Simulation summary

compound  symmetry  case  theory  result
monoclinic CN3Nb2V2  Cm  uniaxial [001] strain of -3%, laterally clamped  PBE  D(E) averaged from about 0.2 eV below to about 0.2 eV above E_F 0.466 states/eV per atom; strain-induced change in total energy 14.52 meV per atom; uniaxial normal stress (compression negative) -15.99 GPa
tetragonal CrReS6  P4/m  -  r2SCAN+rVV10  D(E) averaged from about 0.2 eV below to about 0.2 eV above E_F 0.422 states/eV per atom
tetragonal HfNi2Si2  I4/mmm  -1% [001] uniaxial strain  PW91  D(E) averaged from about 0.2 eV below to about 0.2 eV above E_F 0.500 states/eV per atom
orthorhombic Ag2CuSn  Pmm2  10 GPa  PBE  D(E) averaged from about 0.2 eV below to about 0.2 eV above E_F 0.248 states/eV per atom
orthorhombic ordered PdIn0.5Al1.5  Fmm2  lattice fixed to that of Cu2InAl3  PBEsol  D(E) averaged from about 0.2 eV below to about 0.2 eV above E_F 0.339 states/eV per atom
orthorhombic ZrSi (zirconium monosilicide)  Pnma  lattice fixed to that of TiSi  PBE  D(E) averaged from about 0.2 eV below to about 0.2 eV above E_F 0.218 states/eV per atom
tetragonal Fe2PdTi  P4mm  -  PBEsol  D(E) averaged from about 0.2 eV below to about 0.2 eV above E_F 0.807 states/eV per atom; mean magnitude of the group velocity on the Fermi surface 2.527 10⁵ m/s; spin polarisation near the Fermi level -57.19 %; maximum spin magnetic moment on a single atom 2.886 Bohr magnetons
monoclinic InPd2Sr2  C2/c  +1.6% [001] uniaxial strain  PBE  D(E) averaged from about 0.2 eV below to about 0.2 eV above E_F 0.444 states/eV per atom; strain-induced change in total energy 1.074 meV per atom; uniaxial normal stress (compression negative) 0.821 GPa